DFT results

We ran r²SCAN on P at the Σ13 (510)[001] symmetric tilt grain boundary in fcc Cu (one solute atom per 0.98 nm²) (remark: not checked against measurements) and found that its energy change on moving the solute from a substitutional site in bulk Cu to the free-surface site where cleavage leaves it is -1.59 eV.